Computed values

Within HSE06, hcp cadmium [P6₃/mmc] (1.5 GPa) is found to have an average DOS within approximately ±0.2 eV of the Fermi level of 0.185 states/eV per atom and an average band velocity magnitude at E_F of 16.37 10⁵ m/s.
Within HSE06, Nb₈Hf [I4/mmm] (with the lattice vectors of Nb₈V) is found to have an average DOS within approximately ±0.2 eV of the Fermi level of 1.092 states/eV per atom.
Within optB86b-vdW+SOC, Ti₂Cd [P6₃/mmc] is found to have an average DOS within approximately ±0.2 eV of the Fermi level of 1.250 states/eV per atom, a largest on-site spin moment of 0.810 Bohr magnetons and a largest single-atom μ_orb (magnitude) of 0.016 Bohr magnetons.
Within r²SCAN-L, Nb₂CrMn [Fm3̄m] (with the lattice vectors of Nb₂CrRu) is found to have an average DOS within approximately ±0.2 eV of the Fermi level of 0.640 states/eV per atom, a spin polarization around the Fermi energy of -43.28 % and a largest on-site spin moment of 0.696 Bohr magnetons.